Simulation summary

Ta2Pd4AgHg2 (C2/m) by mBEEF (remark: doubtful: it includes the strain energy of another functional's geometry) → energy of mixing from Ta2Pd4Hg3 and Ta2Pd4Ag3 in the C2/m structure 1.200 meV/atom